UPt2Sn (P63/mmc): theory against experiment

Band gap: measured: 0 eV (ZrPt2Al type, a metal, no gap) | calculated: DFT-HSE06 0.00 eV; OFR2 0.00 eV; BEEF-vdW 0.00 eV; DFT-PBEsol 0.00 eV; DFT-PBE 0.00 eV; DFT (LDA) 0.00 eV; DFT-r2SCAN 0.00 eV; WC 0.00 eV; r²SCAN+SOC 0.00 eV